Calculated properties

LDA run on CsCl-type iron monoaluminide(110) surface, 4.1 Å slab finished: density of states N(E) averaged over approximately EF ± 0.2 eV = 0.917 states/eV per atom, spin polarization near EF = -52.98 %, largest local magnetic moment (spin contribution) = 2.428 μ_B
GLLB-SC run on Ge2Sb4SeTe7 (space group Cm), 2D sheet, 1-layer finished: theoretical minimum direct energy gap = 1.040 eV